Calculated properties

Sr2Mg2Zn2Si3Ge [C2, no. 5] by PET-MAD-S 1.6 (machine-learned potential) -> compression modulus 57 GPa